We ran ωB97X-D3(BJ) on gaseous Si(NSi2H6)⁺ (singlet, cation of: (disilylamido)silicon) and found that its Si(center)–N(ligand) distance is 1.628 Å. When the third transition state in the aqueous cleavage of the Si-N bond of Si(NH2)2F-NHSiH3 (a cluster model of silicon nitride) by water (1 further explicit water, in pure water, associative path; at this point: H transfer) is calculated with B3LYP-D4/C-PCM, the Si–N(leaving group) distance is 1.979 Å and the magnitude of the unstable-mode frequency is 74 cm^-1. We ran B3LYP-D4/C-PCM on the sixth transition state in the aqueous cleavage of the Si-N bond of Si(NH2)3-NHSiH3 (a cluster model of silicon nitride) by two HF (3 further explicit waters, etchant at 1 mol/L, its parts already together, associative path; at this point: Si-N breaks) and found that its Si–N(leaving group) distance is 2.606 Å and its magnitude of the unstable-mode frequency is 74 cm^-1. We ran B3LYP-D4/C-PCM on the second intermediate in the aqueous cleavage of the Si-N bond of Si(NHSiH3)2F-NHSiH3 (a cluster model of silicon nitride) by H2O2 (keeping its O-O bond) (3 further explicit waters, etchant at 1 mol/L, associative path; at this point: adduct) and found that its Si–N(leaving group) distance is 1.724 Å, its new Si–O bond length is 1.794 Å and its angle between the newly bound group and the leaving group at the reaction center is 88 deg. When the transition state of the gas-phase reaction Ru(cyclo[CHCHCHCHN])(EtCp) + Si(NH2)4 → Ru(EtCp)(NH2) + Si(NH2)3(cyclo[NCHCHCHCH]) (singlet path, step 1 of 2; second reactant: a molecular model of an amino group; surface modeled: silicon nitride) is calculated with ωB97X-D3(BJ), the Si–N distance (bond formed in the reaction) is 3.48 Å and the Mayer bond order of the Si–N bond formed in the reaction is 0.00. When the first transition state in the aqueous cleavage of the Si-N bond of Si(NH2)3-NH2 (a cluster model of silicon nitride) by H2O2 (keeping its O-O bond) (3 further explicit waters, etchant at 1 mol/L, associative path; at this point: Si-O forms) is calculated with B3LYP-D4/C-PCM, the Si–N(leaving group) distance is 1.856 Å, the magnitude of the unstable-mode frequency is 85 cm^-1, the length of the forming Si–O bond is 2.508 Å and the angle between the forming bond and the leaving-group bond is 74 deg. We ran B3LYP-D4/C-PCM on the second Si–N cleavage intermediate of Si(NHSiH3)3-NH2 (SiN_x cluster model) in aqueous medium with H2SO4 as the attacking reagent (3 further explicit waters, etchant at 1 mol/L, its parts already together, associative path; at this point: adduct) and found that its Si–N(leaving group) distance is 1.976 Å, its new Si–O bond length is 1.813 Å and its angle between the newly bound group and the leaving group at the reaction center is 173 deg. We ran ωB97X-D3(BJ) on the gas-phase reaction SiCl3(CH2CH2CH3) + SiH3NHSiH3 → SiCl2(N(SiH3)2)(CH2CH2CH3) + HCl (second reactant: a molecular model of an imide bridge; surface modeled: silicon nitride) and found that its r(Si–N) for the bond formed in the first product is 1.70 Å, its Mayer bond order of the first product's new silicon–nitrogen bond is 1.15, its Hirshfeld charge q(Si) at the first product's reaction site is 0.40 e, its new H–Cl bond length in the second product is 1.28 Å and its Mayer bond order of the new H-Cl bond in the second product is 0.99. We ran B3LYP-D4/C-PCM on the third intermediate in the aqueous cleavage of the Si-N bond of Si(OSiH3)(NH2)2-NHSiH3 (a cluster model of silicon oxynitride) by HF2⁻ (3 further explicit waters, etchant at 1 mol/L, associative path; at this point: adduct) and found that its Si–N(leaving group) distance is 2.022 Å, its new Si–F bond length is 1.718 Å and its angle between the newly bound group and the leaving group at the reaction center is 178 deg. We ran B3LYP-D4/C-PCM on the second TS on the Si-N cleavage pathway for the reaction between HF2⁻ and the silicon nitride model cluster SiF3-NH2 (solvent: water) (3 further explicit waters, etchant at 1 mol/L, associative path; at this point: 2 H transfers) and found that its Si–N(leaving group) distance is 1.770 Å and its magnitude of the unstable-mode frequency is 778 cm^-1. When the second intermediate in the aqueous cleavage of the Si-N bond of SiH(NH2)2-NHSiH3 (a cluster model of hydrogen-rich nitride or polysilazane) by HF (3 further explicit waters, etchant at 1 mol/L, associative path; at this point: adduct) is calculated with B3LYP-D4/C-PCM, the Si–N(leaving group) distance is 1.719 Å, the new Si–F bond length is 1.713 Å and the angle between the newly bound group and the leaving group at the reaction center is 92 deg. We ran B3LYP-D4/C-PCM on the third intermediate in the aqueous cleavage of the Si-N bond of Si(NHSiH3)2(OH)-NHSiH3 (a cluster model of silicon nitride) by H3PO4 with H3O⁺ (3 further explicit waters, etchant at 1 mol/L, its parts already together, associative path; at this point: adduct) and found that its Si–N(leaving group) distance is 1.952 Å. When the first transition state in the aqueous cleavage of the Si-N bond of SiF3-NH2 (a cluster model of silicon nitride) by HF with H3O⁺ (3 further explicit waters, etchant at 1 mol/L, its parts already together, associative path; at this point: Si-F forms and 2 H transfers) is calculated with B3LYP-D4/C-PCM, the Si–N(leaving group) distance is 1.702 Å, the magnitude of the unstable-mode frequency is 89 cm^-1, the length of the forming Si–F bond is 2.412 Å and the angle between the forming bond and the leaving-group bond is 79 deg. When the gas-phase reaction Si(CH3)3(N(CH3)2) + Si(O)(OSiH3)2 → Si(CH3)3(OSi(OSiH3)2(N(CH3)2)) (second reactant: a molecular model of a silanone, which is an Si=O; surface modeled: silica) is calculated with ωB97X-D3(BJ), the Si···N distance for the cleaved bond in the product is 3.76 Å, the MBO of the broken Si–N bond in the product is 0.00, the length of the new silicon–oxygen bond in the reaction product is 1.66 Å, the Si–O Mayer bond order in the product (new bond) is 1.05, the length of the new silicon–nitrogen bond in the reaction product is 1.69 Å and the Si–N Mayer bond order in the product (new bond) is 1.22. When the third transition state in the aqueous cleavage of the Si-N bond of Si(NHSiH3)(NH2)2-NH2 (a cluster model of silicon nitride) by water (3 further explicit waters, in pure water, associative path; at this point: H transfer) is calculated with B3LYP-D4/C-PCM, the Si–N(leaving group) distance is 2.038 Å and the magnitude of the unstable-mode frequency is 578 cm^-1. We ran B3LYP-D4/C-PCM on the fourth transition state in the aqueous cleavage of the Si-N bond of Si(NH2)F2-NHSiH3 (a cluster model of silicon nitride) by HF (3 further explicit waters, etchant at 1 mol/L, associative path; at this point: Si-N breaks) and found that its Si–N(leaving group) distance is 3.139 Å and its magnitude of the unstable-mode frequency is 67 cm^-1. When the first intermediate in the cleavage of the Si–N bond of the SiCN cluster model Si(NH2)3-NHSi(CH3)3 by HF in aqueous solution (3 further explicit waters, etchant at 1 mol/L, associative path; at this point: adduct) is calculated with B3LYP-D4/C-PCM, the Si–N(leaving group) distance is 1.731 Å, the new Si–F bond length is 1.716 Å and the angle between the newly bound group and the leaving group at the reaction center is 93 deg. When the sixth transition state in the aqueous cleavage of the Si-N bond of Si(NH2)2F-NHSiH3 (a cluster model of silicon nitride) by HF (4 further explicit waters, etchant at 1 mol/L, associative path; at this point: Si-N breaks) is calculated with B3LYP-D4/C-PCM, the Si–N(leaving group) distance is 2.620 Å and the magnitude of the unstable-mode frequency is 76 cm^-1. When the first intermediate in the aqueous cleavage of the Si-N bond of Si(OH)3-N(CH3)2 (a cluster model of SiCN) by water (helped by H3PO4) (3 further explicit waters, etchant at 1 mol/L, associative path; at this point: adduct) is calculated with B3LYP-D4/C-PCM, the Si–N(leaving group) distance is 1.989 Å. When the second intermediate in the aqueous cleavage of the Si-N bond of Si(OH)3-NHSi(CH3)3 (a cluster model of SiCN) by F⁻ (3 further explicit waters, etchant at 1 mol/L, associative path; at this point: adduct) is calculated with B3LYP-D4/C-PCM, the Si–N(leaving group) distance is 1.988 Å, the new Si–F bond length is 1.720 Å and the angle between the newly bound group and the leaving group at the reaction center is 175 deg. When the fifth transition state in the aqueous cleavage of the Si-N bond of Si(NH2)2F-N(SiH3)2 (a cluster model of silicon nitride) by water (helped by H3PO4) (3 further explicit waters, etchant at 1 mol/L, associative path; at this point: H transfer) is calculated with B3LYP-D4/C-PCM, the Si–N(leaving group) distance is 1.819 Å and the magnitude of the unstable-mode frequency is 399 cm^-1. We ran B3LYP-D4/C-PCM on the first transition state for cleavage of the Si-N bond in the silicon nitride cluster model Si(OH)3-NHSi(OH)3 by aqueous HF2⁻ (3 further explicit waters, etchant at 1 mol/L, associative path; at this point: Si-F forms) and found that its Si–N(leaving group) distance is 1.837 Å, its magnitude of the unstable-mode frequency is 191 cm^-1, its length of the forming Si–F bond is 2.251 Å and its angle between the forming bond and the leaving-group bond is 78 deg. We ran B3LYP-D4/C-PCM on the second transition state in the aqueous cleavage of the Si-N bond of Si(NH2)2(OH)-N(SiH3)2 (a cluster model of silicon nitride) by water (helped by H3PO4) (3 further explicit waters, etchant at 1 mol/L, associative path; at this point: H transfer) and found that its Si–N(leaving group) distance is 1.747 Å and its magnitude of the unstable-mode frequency is 180 cm^-1. When the second transition state in the aqueous cleavage of the Si-N bond of Si(NHSiH3)2F-NHSiH3 (a cluster model of silicon nitride) by F⁻ (3 further explicit waters, etchant at 1 mol/L, associative path; at this point: 2 H transfers) is calculated with B3LYP-D4/C-PCM, the Si–N(leaving group) distance is 1.737 Å and the magnitude of the unstable-mode frequency is 976 cm^-1. When the first intermediate in the aqueous cleavage of the Si-N bond of Si(OH)3-N(SiH3)2 (a cluster model of silicon nitride) by NH2OH (by its O) (3 further explicit waters, etchant at 1 mol/L, associative path; at this point: adduct) is calculated with B3LYP-D4/C-PCM, the Si–N(leaving group) distance is 1.748 Å. When the gas-phase ligand exchange SiH3N(CH3)2 + AlH(CH3)2 → SiH4 + Al(N(CH3)2)(CH3)2 is calculated with ωB97X-D3(BJ), the reacting Si-N bond length in reactant 1 is 1.72 Å, the MBO of the reacting Si–N bond in reactant 1 is 1.11, the atomic charge of Si in the first reactant from Hirshfeld population analysis is 0.34 e, the bond distance d(Al–H) (reactant 2, reacting bond) is 1.59 Å, the MBO of the reacting Al–H bond in reactant 2 is 0.94 and the aluminum partial charge in reactant 2 (Hirshfeld scheme) is 0.55 e. When the fifth intermediate in the aqueous cleavage of the Si-N bond of Si(NH2)3-NH2 (a cluster model of silicon nitride) by water (helped by HF) (3 further explicit waters, etchant at 1 mol/L, associative path; at this point: adduct) is calculated with B3LYP-D4/C-PCM, the Si–N(leaving group) distance is 1.982 Å, the new Si–O bond length is 1.664 Å and the angle between the newly bound group and the leaving group at the reaction center is 86 deg. When the fourth transition state in the aqueous cleavage of the Si-N bond of SiF3-N(SiH3)2 (a cluster model of silicon nitride) by H2SO4 (3 further explicit waters, etchant at 1 mol/L, its parts already together, associative path; at this point: Si-O forms and H transfer) is calculated with B3LYP-D4/C-PCM, the Si–N(leaving group) distance is 1.941 Å, the magnitude of the unstable-mode frequency is 58 cm^-1, the length of the forming Si–O bond is 2.708 Å and the angle between the forming bond and the leaving-group bond is 81 deg. When the second transition state in the aqueous cleavage of the Si-N bond of Si(NHSiH3)2F-NHSiH3 (a cluster model of silicon nitride) by two HF (3 further explicit waters, etchant at 1 mol/L, its parts already together, associative path; at this point: Si-N breaks) is calculated with B3LYP-D4/C-PCM, the Si–N(leaving group) distance is 2.617 Å and the magnitude of the unstable-mode frequency is 86 cm^-1. When the fourth transition state in the aqueous cleavage of the Si-N bond of SiF3-NHSiH3 (a cluster model of silicon nitride) by H3PO4 with H3O⁺ (3 further explicit waters, etchant at 1 mol/L, its parts already together, associative path; at this point: Si-N breaks and H transfer) is calculated with B3LYP-D4/C-PCM, the Si–N(leaving group) distance is 3.293 Å and the magnitude of the unstable-mode frequency is 43 cm^-1. We ran B3LYP-D4/C-PCM on the fifth intermediate in the aqueous cleavage of the Si-N bond of Si(NH2)2F-NH2 (a cluster model of silicon nitride) by acid hydrolysis with H3O⁺ (3 further explicit waters, etchant at 1 mol/L, associative path; at this point: adduct) and found that its Si–N(leaving group) distance is 1.955 Å. We ran B3LYP-D4/C-PCM on the transition state in the aqueous cleavage of the Si-N bond of Si(NH2)-NH at a corner of the cage Si4(NH)6, whose other corners bear H (a cluster model of silicon nitride) by HF with H3O⁺ (3 further explicit waters, etchant at 1 mol/L, its parts already together, direct path with no adduct; at this point: Si-F forms, Si-N breaks and 2 H transfers) and found that its Si–N(leaving group) distance is 1.922 Å, its magnitude of the unstable-mode frequency is 126 cm^-1, its length of the forming Si–F bond is 2.424 Å and its angle between the forming bond and the leaving-group bond is 173 deg.